At the r2SCAN+rVV10 level, hexagonal Ti2AlC (0001) on top of cubic Pd3Sn (111) shows an ideal work of separation of 4.19 J/m^2, a shortest distance across the interface of 2.45 Å and a Φ(Ti2AlC) − Φ(Pd3Sn) of -0.01 eV. According to r2SCAN+rVV10, I4/mmm Pt2Si(101) on I41/amd GdVO4(110) has a shortest distance across the interface of 2.21 Å and an interface dipole of 0.16 eV. At the r2SCAN+rVV10 level, a tetragonal InGaP2 (112) [zincblende (110)]/tetragonal Si3Ge (112) [diamond structure (110)] junction (remark: not checked against measurements) shows a band offset VBM(InGaP2) − VBM(Si3Ge) of -0.42 eV and a band offset CBM(InGaP2) − CBM(Si3Ge) of 0.50 eV. At the r2SCAN with HSE06 band edges level, the interface between crystalline VW and a-Al2O3, with 4.5 interfacial O atoms per nm² (remark: a learned potential made the glass; doubtful) shows a barrier height ΦBp of 3.964 eV.